Computed values

compound & space group & case & method & remark & ΔE$_{f}$ [eV] \\
\hline
Ba$_{3}$LaTi$_{4}$O$_{12}$ & P4/mmm & neutral Ba-site vacancy (site 2 of 3), 40 atoms per supercell, pure elements as reference & BEEF-vdW & doubtful: it includes the strain energy of another functional's geometry & 3.80 \\
ScCu$_{8}$Sn$_{3}$ & P3m1 & neutral Cu antisite on the Sn site (next to 12 Cu, 1 Sc and 3 Sn), 36 atoms per supercell, pure elements as reference & r²SCAN+SOC & doubtful: it includes the strain energy of another functional's geometry & -0.48 \\
Ti$_{5}$Ta$_{5}$Si$_{6}$ & Amm2 & neutral Ta-site vacancy (next to 5 Si, 4 Ta and 6 Ti), 32 atoms per supercell, pure elements as reference & HSE06 & doubtful: it includes the strain energy of another functional's geometry & 3.26 \\
Ga$_{5}$Al$_{3}$AsSb$_{7}$ & Pmm2 & neutral Ga-site vacancy (site 2 of 3), 32 atoms per supercell, pure elements as reference & r²SCAN+D4 & doubtful & 2.29 \\
Hf$_{2}$RhAl$_{3}$ & R$\bar{3}$m & neutral Al antisite on the Rh site, 24 atoms per supercell, pure elements as reference & r2SCAN & - & 1.40 \\
Ga3AlAs2Sb2 & C2 & neutral Ga vacancy (site 2 of 2), 32-atom cell, from the pure elements & r2SCAN & - & 2.91 \\
Mg$_{14}$InBi & P$\bar{6}$m2 & neutral Mg-site vacancy (next to 2 In and 10 Mg), 48 atoms per supercell, pure elements as reference & PBEsol & - & 0.63 \\
TaVB$_{3}$ & Cmcm & neutral B antisite on the vanadium site, 50 atoms per supercell, pure elements as reference & MS-PBEl & doubtful: it includes the strain energy of another functional's geometry & 4.76 \\
IrCuIn$_{4}$ & Fmmm & neutral In antisite on the Ir site, 24 atoms per supercell, pure elements as reference & AM05 & doubtful: it includes the strain energy of another functional's geometry & 1.07 \\
Ga3AlPAs3 & P3m1 & neutral Ga-on-P antisite, 32-atom cell, from the pure elements & PBEsol+D3 & doubtful: it includes the strain energy of another functional's geometry & 1.96 \\
CaNi2Ga & P63/mmc & neutral Ni-on-Ga antisite, 32-atom cell, from the pure elements & r2SCAN & - & 1.35 \\
Zn$_{7}$S$_{6}$Se & R3m & neutral Zn-site vacancy (site 2 of 7), 42 atoms per supercell, pure elements as reference & OFR2 & doubtful: it includes the strain energy of another functional's geometry & 4.06 \\
Mg$_{2}$MnAu$_{9}$ & P4/mmm & neutral Au-site vacancy (site 1 of 4), 24 atoms per supercell, pure elements as reference & HSE06 & doubtful: it includes the strain energy of another functional's geometry & 0.71 \\
tetragonal zirconium oxide sulfide & - & neutral O-site vacancy, 24 atoms per supercell, pure elements as reference & BLYP & doubtful: it includes the strain energy of another functional's geometry & 4.34 \\
Ni$_{5}$GaSe$_{8}$ & I$\bar{4}$m2 & neutral Ni-site vacancy (6-fold site), 28 atoms per supercell, pure elements as reference & LDA & doubtful: it includes the strain energy of another functional's geometry & 1.61 \\
Ag$_{2}$HgSnS$_{3}$Te & Cm & neutral Sn-site vacancy, 32 atoms per supercell, pure elements as reference & r2SCAN & - & 2.40 \\
In$_{8}$Te$_{3}$Se$_{4}$S & Pm & neutral O interstitial, 32 atoms per supercell, pure elements as reference & PBEsol & doubtful: it includes the strain energy of another functional's geometry & -1.57 \\
CaAgAl$_{6}$ & P4/mmm & neutral Al-site vacancy (5-fold site), 32 atoms per supercell, pure elements as reference & r2SCAN & - & 1.12 \\
Ti$_{6}$NO$_{2}$ & P$\bar{3}$1m & neutral B interstitial, 27 atoms per supercell, pure elements as reference & PBEsol & - & -0.42 \\
BaMg2Sb2 & I4/mmm & neutral Ba vacancy, 45-atom cell, from the pure elements & vdW-DF-cx & doubtful: it includes the strain energy of another functional's geometry & 4.03 \\
Ti$_{5}$TaSb$_{2}$ & P$\bar{4}$m2 & neutral Ti-site vacancy (site 2 of 2), 32 atoms per supercell, pure elements as reference & mBEEF & doubtful: it includes the strain energy of another functional's geometry & 1.63 \\
Ca$_{2}$CoIn$_{8}$ & P4/mmm & neutral In self-interstitial, 33 atoms per supercell, pure elements as reference & BEEF-vdW & doubtful: it includes the strain energy of another functional's geometry & 2.03 \\
Ga$_{2}$AlB$_{3}$As$_{6}$ & Cm & neutral B self-interstitial, 48 atoms per supercell, pure elements as reference & PBEsol & doubtful: it relaxed to a cell whose proportions differ from the given one's by over 8% & 2.82 \\
Ca$_{2}$Au$_{3}$InAl$_{4}$ & P$\bar{4}$m2 & neutral In antisite on the Au site (4-fold site), 30 atoms per supercell, pure elements as reference & PET-OMat-S (machine-learned potential) & - & 0.84 \\